{"formula": "RuAg2SOF4", "sg": "Cm, no. 8", "xc": "r²SCAN+rVV10", "volume [Å³/atom]": 14}
{"formula": "Ru3CuAl8", "sg": "C2/m, no. 12", "xc": "r2SCAN meta-GGA", "volume [Å³/atom]": 14}
{"formula": "BaNb4O6", "sg": "P4/mmm", "xc": "SevenNet-l3i5 (machine-learned potential)", "volume [Å³/atom]": 14}
{"formula": "La3Al4", "sg": "Immm", "xc": "DFT (PBEsol)", "volume [Å³/atom]": 27}
{"formula": "EuCoO3", "sg": "Pnma", "xc": "CHGNet 0.3.0 (machine-learned potential)", "volume [Å³/atom]": 11}
{"formula": "CuIr3In8", "sg": "Pm-3m, no. 221", "xc": "HSE06 hybrid DFT", "volume [Å³/atom]": 21}
{"formula": "ZrPtPd2", "sg": "P4/mmm, no. 123", "xc": "DFT (PBEsol)", "volume [Å³/atom]": 16}
{"formula": "antifluorite Mg2Ge", "sg": "Fm-3m, no. 225", "xc": "r²SCAN0", "volume [Å³/atom]": 21}
{"formula": "Cd6SnO8", "sg": "Fm-3m, no. 225", "xc": "r2SCAN meta-GGA", "volume [Å³/atom]": 14}
{"formula": "GaInSe3", "sg": "Cmc21, no. 36", "xc": "rev-vdW-DF2", "volume [Å³/atom]": 26}
{"formula": "Mg2CrFeAl2O8", "sg": "Imm2, no. 44", "xc": "DFT (PBEsol)", "remark": "not the ground state", "volume [Å³/atom]": 10}
{"formula": "Hf3Cd2HgGa6", "sg": "C2/m, no. 12", "xc": "DFT (PBEsol)", "volume [Å³/atom]": 18}